{"formula": "monoclinic O2Zr", "sg": "P21/c", "case": "Zr-site Au, charge -2, spin 1/2, about C1 symmetry, nucleus: Zr with 7 O at 2.07 to 2.30 Å, 3.05 Å from the atom with the most spin", "xc": "PBEsol on HSE06 geometries", "remark": "hardly checked against measurements for such a metal; the isotropic part is numerically unsure by about 3 MHz; the isotropic part lacks core polarization", "isotropic hyperfine parameter a for zirconium-91 [MHz]": 3.51}